Calculations on La on Ca's site in CaF2 (Fm-3m) (net spin 0 μB at charge -1 and 1 μB at charge -2) with HSE06 hybrid DFT (remark: a lower electronic state was found; such energies were too low in their lab check) yield a vertical electron photoionization energy of the defect in charge state -2 of 1.25 eV and a vertical emission energy for radiative hole capture at charge state -2 of 8.19 eV.
With HISS, we obtain for Hf on In's site next to a vacancy of O in bixbyite In2O3 (Ia-3) (on the In site with 6 O neighbours at a mean 2.19 Å, net spin 1 μB at charge +2 and 0 μB at charge +1) (remark: the pair isn't bound at some charges; such values missed their lab check) a vertical electron photoionization energy of the defect in charge state +1 of 1.54 eV.
Calculations on the Vac_{O}–La_{Al} center in corundum (Al₂O₃) (total magnetic moment 1 μB for q = -1 and 0 μB for q = -2) with r2SCAN meta-GGA (remark: the spin is unsure; a lower electronic state was found; one charge would lose its carrier to a band; such energies were too low in their lab check) yield a vertical electron photoionization energy of the defect in charge state -2 of 1.03 eV and a vertical emission energy for radiative hole capture at charge state -2 of 6.12 eV.
Calculations on a La_{Zr} center in monoclinic O₂Zr (P2₁/c) (total magnetic moment 2 μB for q = +1 and 1 μB for q = 0) with HSE06 hybrid DFT (remark: the same atoms are lower as another defect; the host also self-traps holes; such energies were too low in their lab check) yield a vertical absorption energy for exciting a valence band electron to the defect at charge +1 of 1.89 eV.
Calculations on the N_{Si}–Al_{Si} center in Si (total magnetic moment 0 μB for q = 0 and 1 μB for q = -1) with HSE06 hybrid DFT (remark: such energies were too low in their lab check) yield a vertical electron photoionization energy of the defect in charge state -1 of 0.82 eV and a vertical emission energy for radiative hole capture at charge state -1 of 0.32 eV.
Calculations on a Ni_{Ge} center in rutile GeO₂ (P4₂/mnm) (total magnetic moment 1 μB for q = -1 and 2 μB for q = -2) with r2SCAN meta-GGA (remark: such energies were too low in their lab check) yield a vertical electron photoionization energy of the defect in charge state -2 of 1.64 eV and a vertical emission energy for radiative hole capture at charge state -2 of 0.87 eV.
Calculations on a vacancy of O next to a vacancy of O in monoclinic HfO2 (P21/c) (on the O site with 4 Hf neighbours at a mean 2.20 Å and the O site with 4 Hf neighbours at a mean 2.20 Å, net spin 0 μB at charge -2 and 1 μB at charge -3) with HISS (remark: the spin is unsure; a lower electronic state was found; such values missed their lab check) yield a vertical electron photoionization energy of the defect in charge state -3 of 0.81 eV.
With HSE06 hybrid DFT, we obtain for C on Si's site next to Cl on C's site in 4H-SiC (P63mc) (on the hexagonal site of C and the quasi-cubic site of Si, net spin 0 μB at charge +1 and 1 μB at charge 0) (remark: depends on the cell's size; such energies were too low in their lab check) a vertical electron photoionization energy of the defect in charge state 0 of 1.21 eV and a vertical emission energy for radiative hole capture at charge state 0 of 1.93 eV.
Calculations on Bi on Ge's site next to interstitial O in diamond-cubic Ge (Fd-3m) (net spin 1 μB at charge 0 and 0 μB at charge -1) with r2SCAN meta-GGA (remark: one charge is never the lowest (negative U); the pair isn't bound at some charges; such energies were too low in their lab check) yield a vertical electron photoionization energy of the defect in charge state -1 of 0.44 eV.
Calculations on a Vac_{O} center in zircon-type O₄SiZr (net magnetization 1 μB (q = -1), 0 μB (q = -2), metastable geometry for q = -1) with HISS (remark: the spin is unsure; a lower electronic state was found; such values missed their lab check) yield a vertical electron photoionization energy of the defect in charge state -2 of 1.75 eV and a vertical emission energy for radiative hole capture at charge state -2 of 5.67 eV.
Calculations on the Vac_{As}–O_{As} center in AsGa (total magnetic moment 0 μB for q = 0 and 1 μB for q = -1) with HISS (remark: one charge is never the lowest (negative U); the same atoms are lower as another defect; such values missed their lab check) yield a vertical electron photoionization energy of the defect in charge state -1 of 0.68 eV and a vertical emission energy for radiative hole capture at charge state -1 of 1.04 eV.
With HISS, we obtain for a Ga_{Ti} center in rutile O₂Ti (total magnetic moment 1 μB for q = 0 and 0 μB for q = -1) (remark: depends on the cell's size; the host also self-traps holes; such values missed their lab check) a vertical absorption energy for exciting a valence band electron to the defect at charge 0 of 2.44 eV.
With HISS, we obtain for O on N's site in Si2N2O (Cmc21) (net spin 1 μB at charge -2 and 0 μB at charge -3) (remark: one charge is never the lowest (negative U); such values missed their lab check) a vertical electron photoionization energy of the defect in charge state -3 of 2.71 eV and a vertical emission energy for radiative hole capture at charge state -3 of 4.72 eV.
With r2SCAN meta-GGA, we obtain for a S_{O} center in β-Ga₂O₃ (O site, CN = 3 (Ga), d_avg = 1.91 Å, M = 1 μB (q = +1), 0 μB (q = 0)) (remark: one charge is never the lowest (negative U); the host also self-traps holes; such energies were too low in their lab check) a vertical absorption energy for exciting a valence band electron to the defect at charge +1 of 1.23 eV.
Calculations on a S_{O} center in ordered Hf₀.₅Zr₀.₅O₂ (Pc) (O site, CN = 2 Hf + 1 Zr, ⟨d⟩ = 2.11 Å, M = 1 μB (q = +3) and 0 μB (q = +2), metastable geometry for q = +2) with HISS (remark: one charge is never the lowest (negative U); the host also self-traps holes; such values missed their lab check) yield a vertical absorption energy for exciting a valence band electron to the defect at charge +3 of 3.13 eV.
With HSE06 hybrid DFT, we obtain for Re at the Sn position in cassiterite (SnO₂) (total spin moment of 2 μB in the +1 charge state and 3 μB in the 0 charge state) (remark: such energies were too low in their lab check) a vertical electron photoionization energy of the defect in charge state 0 of 1.26 eV and a vertical emission energy for radiative hole capture at charge state 0 of 1.60 eV.
With DD-r²SCAN, we obtain for Ga on Al's site next to a vacancy of N in wurtzite AlN (P63mc) (net spin 0 μB at charge -1 and 1 μB at charge -2, in a metastable form at charge -1) (remark: a lower electronic state was found; such values missed their lab check) a vertical electron photoionization energy of the defect in charge state -2 of 1.86 eV, a vertical emission energy for radiative hole capture at charge state -2 of 4.79 eV and a vertical absorption energy for exciting a valence band electron to the defect at charge -1 of 6.64 eV.
Calculations on S on O's site next to a vacancy of O in wurtzite ZnO (P63mc) (net spin 0 μB at charge +2 and 1 μB at charge +1, in a metastable form at charge +1) with HISS (remark: one charge is never the lowest (negative U); such values missed their lab check) yield a vertical electron photoionization energy of the defect in charge state +1 of 2.24 eV and a vertical emission energy for radiative hole capture at charge state +1 of 1.22 eV.
Calculations on Li on Ga's site next to Mg on Ga's site in wurtzite GaN (P63mc) (net spin 1 μB at charge 0 and 2 μB at charge -1, in a metastable form at charge -1) with HSE06 hybrid DFT (remark: such energies were too low in their lab check) yield a vertical electron photoionization energy of the defect in charge state -1 of 1.51 eV and a vertical emission energy for radiative hole capture at charge state -1 of 1.71 eV.
Calculations on a Mn_{Al} center in rhombohedral AlLaO₃ (total magnetic moment 4 μB for q = 0 and 5 μB for q = -1) with r2SCAN meta-GGA (remark: such energies were too low in their lab check) yield a vertical electron photoionization energy of the defect in charge state -1 of 2.53 eV, a vertical emission energy for radiative hole capture at charge state -1 of 1.86 eV and a vertical absorption energy for exciting a valence band electron to the defect at charge 0 of 4.38 eV.
Calculations on the Vac_{Ga}–Al_{Ga} center in GaInO₄Zn (P2/m) (no cation disorder, net spin moment per supercell 1 μB in charge state 0 and 0 μB in charge state -1) with DD-r²SCAN (remark: one charge is never the lowest (negative U); such values missed their lab check) yield a vertical electron photoionization energy of the defect in charge state -1 of 3.16 eV and a vertical emission energy for radiative hole capture at charge state -1 of 0.92 eV.
With HISS, we obtain for C on Si's site next to interstitial H in zinc-blende SiGe (F-43m) (an ordered alloy, net spin 1 μB at charge 0 and 0 μB at charge -1, in a metastable form at charge -1) (remark: the same atoms are lower as another defect; such values missed their lab check) a vertical electron photoionization energy of the defect in charge state -1 of 0.44 eV, a vertical emission energy for radiative hole capture at charge state -1 of 0.92 eV and a vertical absorption energy for exciting a valence band electron to the defect at charge 0 of 1.31 eV.
With HSE06 hybrid DFT, we obtain for Cr on B's site in BN (F-43m) (net spin 4 μB at charge -1 and 5 μB at charge -2) (remark: such energies were too low in their lab check) a vertical electron photoionization energy of the defect in charge state -2 of 0.54 eV and a vertical emission energy for radiative hole capture at charge state -2 of 5.25 eV.
With HSE06 hybrid DFT, we obtain for a Co_{Y} center in cubic O₃Y₂ (Y site with 6 O ligands, mean bond length 2.28 Å, net spin moment 3 μB when the charge is +1 and 4 μB when it is 0, metastable geometry at charge +1) (remark: the same atoms are lower as another defect; the host also self-traps holes; such energies were too low in their lab check) a vertical absorption energy for exciting a valence band electron to the defect at charge +1 of 1.91 eV.
Calculations on a Sc_{Zn} center in zinc blende SZn (F4̄3m) (total magnetic moment 0 μB for q = +1 and 1 μB for q = 0) with HSE06 hybrid DFT (remark: such energies were too low in their lab check) yield a vertical electron photoionization energy of the defect in charge state 0 of 0.69 eV, a vertical emission energy for radiative hole capture at charge state 0 of 2.69 eV and a vertical absorption energy for exciting a valence band electron to the defect at charge +1 of 3.37 eV.